First-principles data

[r2SCAN with semicore states] InGaZnO4 (amorphous, low density, 4.75 g/cm³), In atom (bonded to 4 O at 2.02 to 2.09 Å), defect-free, quenched sample 7 (remark: such values missed their lab check, which had only other elements; a learned potential made the glass): ¹¹⁵In nuclear quadrupole coupling constant (C_Q) = 402 MHz